Simulation summary

C2GeMgZr4 [P-6m2] was studied in DFT-PBEsol, where its near-Fermi-level density of states (DOS, window half-width ≈ 0.2 eV) equals 0.583 states/eV per atom.